{"compound": "Ce2Fe12P7", "space_group": "P-6", "method": "r2SCAN meta-GGA", "per-atom electron population of the occupied P(3p) states": 3.7, "occupied P 3p band centre relative to EF [eV]": -4.96}
{"compound": "KAg3Se2", "space_group": "C2/m", "method": "r2SCAN meta-GGA", "per-atom electron population of the occupied K(3p) states": 6.0, "VBM-referenced center of mass of the occupied K 3p partial DOS [eV]": -14.21, "per-atom electron population of the occupied Ag(4d) states": 9.8, "VBM-referenced center of mass of the occupied Ag 4d partial DOS [eV]": -4.02, "per-atom electron population of the occupied Se(4p) states": 5.0, "VBM-referenced center of mass of the occupied Se 4p partial DOS [eV]": -2.57}
{"compound": "C₅H₅AgN₂O₄", "space_group": "C2/c", "method": "r2SCAN+rVV10", "per-atom electron population of the occupied Ag(4d) states": 9.9, "VBM-referenced center of mass of the occupied Ag 4d partial DOS [eV]": -1.76, "per-atom electron population of the occupied C(2p) states": 2.7, "VBM-referenced center of mass of the occupied C 2p partial DOS [eV]": -5.70, "per-atom electron population of the occupied O(2p) states": 4.6, "VBM-referenced center of mass of the occupied O 2p partial DOS [eV]": -4.10}
{"compound": "K1 O6 Rb1 V2", "space_group": "C2/c", "method": "r2SCAN meta-GGA", "per-atom electron population of the occupied O(2p) states": 4.8, "VBM-referenced center of mass of the occupied O 2p partial DOS [eV]": -1.80}
{"compound": "spinel magnesium ferrite", "method": "r2SCAN+U", "per-atom electron population of the occupied Fe(3d) states": 5.6, "VBM-referenced center of mass of the occupied Fe 3d partial DOS [eV]": -5.83, "per-atom electron population of the occupied O(2p) states": 5.3, "VBM-referenced center of mass of the occupied O 2p partial DOS [eV]": -2.85}
{"compound": "Ge2 La1 Mn6 Sn4", "space_group": "P6/mmm", "method": "r2SCAN meta-GGA", "per-atom electron population of the occupied Ge(4p) states": 3.2, "occupied Ge 4p band centre relative to EF [eV]": -3.29}
{"compound": "C2 N7 O6 Rb1", "space_group": "P-1", "method": "r2SCAN meta-GGA", "per-atom electron population of the occupied Rb(4p) states": 6.0, "VBM-referenced center of mass of the occupied Rb 4p partial DOS [eV]": -8.24, "per-atom electron population of the occupied C(2p) states": 2.1, "VBM-referenced center of mass of the occupied C 2p partial DOS [eV]": -5.35, "per-atom electron population of the occupied N(2p) states": 2.7, "VBM-referenced center of mass of the occupied N 2p partial DOS [eV]": -4.35}
{"compound": "Au1 Ba3 Bi3", "space_group": "Imm2", "method": "r2SCAN+rVV10", "per-atom electron population of the occupied Ba(5p) states": 6.0, "occupied Ba 5p band centre relative to EF [eV]": -14.30, "per-atom electron population of the occupied Au(5d) states": 9.8, "occupied Au 5d band centre relative to EF [eV]": -4.75, "per-atom electron population of the occupied Bi(6s) states": 1.9, "occupied Bi 6s band centre relative to EF [eV]": -10.81}
{"compound": "H6 Li1 N3 Sn1", "space_group": "P2₁/c", "method": "r2SCAN+rVV10", "per-atom electron population of the occupied Sn(5s) states": 1.5, "VBM-referenced center of mass of the occupied Sn 5s partial DOS [eV]": -4.71, "per-atom electron population of the occupied Sn(5p) states": 1.6, "VBM-referenced center of mass of the occupied Sn 5p partial DOS [eV]": -1.90, "per-atom electron population of the occupied N(2p) states": 4.4, "VBM-referenced center of mass of the occupied N 2p partial DOS [eV]": -4.01}
{"compound": "C18H14N4O2", "space_group": "P-1", "method": "r2SCAN+rVV10", "per-atom electron population of the occupied C(2p) states": 2.7, "VBM-referenced center of mass of the occupied C 2p partial DOS [eV]": -4.83, "per-atom electron population of the occupied H(1s) states": 0.7, "VBM-referenced center of mass of the occupied H 1s partial DOS [eV]": -5.90, "per-atom electron population of the occupied O(2p) states": 4.6, "VBM-referenced center of mass of the occupied O 2p partial DOS [eV]": -2.88}
{"compound": "Bi1 Ni1 Sn1", "space_group": "R-3m", "method": "r2SCAN+rVV10", "per-atom electron population of the occupied Bi(6s) states": 1.9, "occupied Bi 6s band centre relative to EF [eV]": -10.89, "per-atom electron population of the occupied Bi(6p) states": 3.2, "occupied Bi 6p band centre relative to EF [eV]": -2.89}
{"compound": "Ag1 Au8 Ga6", "space_group": "R-3", "method": "r2SCAN meta-GGA", "per-atom electron population of the occupied Ag(4d) states": 9.8, "occupied Ag 4d band centre relative to EF [eV]": -4.86, "per-atom electron population of the occupied Au(5d) states": 9.6, "occupied Au 5d band centre relative to EF [eV]": -5.05, "per-atom electron population of the occupied Ga(4s) states": 1.4, "occupied Ga 4s band centre relative to EF [eV]": -6.47}
{"compound": "K1 O12 P4 V1", "space_group": "C2/m", "method": "r2SCAN+U", "per-atom electron population of the occupied O(2p) states": 4.9, "VBM-referenced center of mass of the occupied O 2p partial DOS [eV]": -4.54}
{"compound": "C₁₆H₁₃BF₂O₃", "space_group": "P-1", "method": "r2SCAN+rVV10", "per-atom electron population of the occupied O(2p) states": 4.4, "VBM-referenced center of mass of the occupied O 2p partial DOS [eV]": -4.98, "per-atom electron population of the occupied F(2p) states": 5.5, "VBM-referenced center of mass of the occupied F 2p partial DOS [eV]": -4.90}
{"compound": "Ag1 Au6 Sn2", "space_group": "C2/m", "method": "r2SCAN meta-GGA", "per-atom electron population of the occupied Ag(4d) states": 9.8, "occupied Ag 4d band centre relative to EF [eV]": -4.89, "per-atom electron population of the occupied Au(5d) states": 9.7, "occupied Au 5d band centre relative to EF [eV]": -4.51, "per-atom electron population of the occupied Sn(5s) states": 1.8, "occupied Sn 5s band centre relative to EF [eV]": -7.10}
{"compound": "Be1 I4 Li1 Rb1", "space_group": "P2₁/m", "method": "r2SCAN+rVV10", "per-atom electron population of the occupied Rb(4p) states": 6.0, "VBM-referenced center of mass of the occupied Rb 4p partial DOS [eV]": -10.49, "per-atom electron population of the occupied I(5p) states": 5.4, "VBM-referenced center of mass of the occupied I 5p partial DOS [eV]": -1.66}
{"compound": "Ac1 N1 Rh1 Si1", "space_group": "P4/nmm", "method": "r2SCAN meta-GGA", "per-atom electron population of the occupied Ac(6d) states": 1.6, "occupied Ac 6d band centre relative to EF [eV]": -3.33, "per-atom electron population of the occupied Ac(5f) states": 0.4, "occupied Ac 5f band centre relative to EF [eV]": -3.59, "per-atom electron population of the occupied Rh(4d) states": 8.3, "occupied Rh 4d band centre relative to EF [eV]": -3.30}
{"compound": "Ge2 La1 Mg1", "space_group": "Pnma", "method": "r2SCAN meta-GGA", "per-atom electron population of the occupied La(5d) states": 2.3, "occupied La 5d band centre relative to EF [eV]": -2.52, "per-atom electron population of the occupied La(4f) states": 0.2, "occupied La 4f band centre relative to EF [eV]": -1.70, "per-atom electron population of the occupied Ge(4s) states": 1.4, "occupied Ge 4s band centre relative to EF [eV]": -9.00}
{"compound": "Al1 Bi1 O4", "space_group": "Cmmm", "method": "r2SCAN meta-GGA", "per-atom electron population of the occupied O(2p) states": 5.0, "VBM-referenced center of mass of the occupied O 2p partial DOS [eV]": -2.73}
{"compound": "Ca2 Ga2 La1 Ni4", "space_group": "C2/m", "method": "r2SCAN meta-GGA", "per-atom electron population of the occupied Ga(4s) states": 1.4, "occupied Ga 4s band centre relative to EF [eV]": -6.85, "per-atom electron population of the occupied Ga(4p) states": 2.7, "occupied Ga 4p band centre relative to EF [eV]": -2.63}
{"compound": "La2 Ni9 Si1", "space_group": "Cmmm", "method": "r2SCAN meta-GGA", "per-atom electron population of the occupied Si(3p) states": 3.1, "occupied Si 3p band centre relative to EF [eV]": -4.04}
{"compound": "Al1 Ga1 Ti4", "space_group": "C2/m", "method": "r2SCAN meta-GGA", "per-atom electron population of the occupied Al(3p) states": 2.5, "occupied Al 3p band centre relative to EF [eV]": -2.54}
{"compound": "Ba1 Cu2 O7 Si2", "space_group": "Pnma", "method": "r2SCAN+U", "per-atom electron population of the occupied O(2p) states": 5.2, "VBM-referenced center of mass of the occupied O 2p partial DOS [eV]": -2.95}
{"compound": "Au4 In4 Sr1", "space_group": "P4₂/nmc", "method": "r2SCAN meta-GGA", "per-atom electron population of the occupied Au(5d) states": 9.6, "occupied Au 5d band centre relative to EF [eV]": -4.93, "per-atom electron population of the occupied In(5s) states": 1.3, "occupied In 5s band centre relative to EF [eV]": -5.63, "per-atom electron population of the occupied In(5p) states": 2.3, "occupied In 5p band centre relative to EF [eV]": -3.34}